crystal & symmetry & system & theory & remark & mean initial-state S 2p binding energy shift of 2 atoms at 4.0 Å from the defect centre, relative to the pristine crystal [eV] & mean initial-state Mo 3d binding energy shift of 2 atoms at 4.1 Å from the defect centre, relative to the pristine crystal [eV] \\
\hline
molybdenite (MoS$_{2}$) & P6$_{3}$/mmc & niobium-vacancy pair (NbMo–VS), polytype 2H, measured unit-cell dimensions, charge q = -1 & r2SCAN & such values missed their lab check, which had only other elements & -0.37 & -0.46 \\